DFT results

crystal	theory	remark	result
MgO (100) [Fm-3m]/IrP3 (100) [Im-3]	r2SCAN+rVV10	-	work of separation per unit area 0.393 J m⁻²; smallest cross-interface atomic separation 2.99 Å; interface dipole barrier -0.508 eV
I4/mmm In(110) on Fm-3m Ir2P(111), fit 4	r2SCAN+rVV10	-	work of separation per unit area 2.57 J m⁻²; smallest cross-interface atomic separation 2.69 Å; Φ(film) − Φ(substrate) -0.919 eV
Mo2GaC (0001) [P63/mmc]/TiC (100) [Fm-3m]	r2SCAN+rVV10	-	work of separation per unit area 4.30 J m⁻²; smallest cross-interface atomic separation 2.17 Å; Φ(film) − Φ(substrate) 0.233 eV
Dy (10-10) [P63/mmc]/Ba2ZrS4 (001) [I4/mmm]	r2SCAN+rVV10	this method failed a lab check: work of separation	work of separation per unit area 1.32 J m⁻²